Calculated properties

formula  space group  system  functional  result
VSiTe  P4/nmm  sheet, 3 layers  HSE06+D3(BJ)  calculated VBM–CBM gap 0.00 eV
MgZnSe2  Pmc21, No. 26  (0 1 0) slab, 7.1 Å thick film  r2SCAN+D3(BJ)+SOC  ionisation energy 6.15 eV